Computed values

| Crystal | Space group | System | Theory | Result |
|---|---|---|---|---|
| ordered Sn0.1875Ge0.4375Si0.375 | Cm | neutral missing Sn atom (VSn) (site 2 of 3), 32-atom host supercell | DFT-PBEsol | electronic density of states near the Fermi level (within about 0.4 eV) 0.206 states/eV per atom |
| RhCu8 | I4/mmm | - | v2-sregTM | electronic density of states near the Fermi level (within about 0.4 eV) 0.461 states/eV per atom |
| Co3Ni5Cu2 | P3m1 | - | OFR2 | electronic density of states near the Fermi level (within about 0.4 eV) 1.051 states/eV per atom; spin polarisation in the vicinity of the Fermi level -68.59 %; maximum atom-resolved spin moment 1.811 Bohr magnetons |
| Cs2KNiF6 | Fm-3m | - | DFT-PBEsol | electronic density of states near the Fermi level (within about 0.4 eV) 0.288 states/eV per atom; spin polarisation in the vicinity of the Fermi level 93.44 %; maximum atom-resolved spin moment 0.790 Bohr magnetons |